First-principles data

PW6B95-D3(BJ)//ωB97X-D3(BJ) gives an intermediate of the gas-phase ligand exchange Ru(CH3)Cp(CO)2 + AlCl3 → Ru(CH3)Cl(CO)2 + AlCpCl2 (singlet, with both the reactant and the product bonds) (remark: not checked against measurements) an enthalpy at 298 K relative to the separated reactants of -24.8 kJ/mol.
PBE0-D3(BJ)//ωB97X-D3(BJ) predicts that the pre-reaction complex of the gas-phase ligand exchange WH₂Br₃ + AlH₃ → WH₃Br₂ + AlH₂Br (calculated as a doublet) (remark: not checked against measurements; strong spin-orbit coupling is left out) has an enthalpy at 298 K relative to the separated reactants of -126.7 kJ/mol.
PW6B95-D3(BJ)//ωB97X-D3(BJ) predicts that the intermediate complex on the reactant side of the transition state for the gas-phase insertion WBr₅ + SiHCl → W(SiHBrCl)Br₄ (calculated as a doublet) (remark: not checked against measurements; strong spin-orbit coupling is left out) has an enthalpy at 298 K relative to the separated reactants of -130.1 kJ/mol.
ωB97M-V//ωB97X-D3(BJ) predicts that the product complex of the gas-phase ligand exchange SiH2(CH2CH3)(N(CH3)2) + Zn(C2H5)2 → SiH(CH2CH3)2(N(CH3)2) + ZnH(C2H5) (S = 0) (remark: not checked against measurements) has an enthalpy at 298 K relative to the separated reactants of -75.3 kJ/mol.